Computed values

Crystal & Space group & System & Method & Calculated Eg [eV] \\
\hline
In2Cs2As2S & - & film, in (110) orientation,, approximately 12 Å thick, indexed in the ordered unit cell, with K on the outermost Cs sites & HSE06 & 1.7 \\
LuCuO2 (lutetium copper oxide) & R-3m & (11-20) slab, 3.4 Å thick film & PBEsol & 2.2 \\